{"compound": "Ni1 Pt3 (11-20)", "space_group": "R-3m, rhombohedral", "system": "4.1 Å thin film", "method": "DFT-PBEsol", "magnetic moment per atom [μ_B/atom]": 0.61}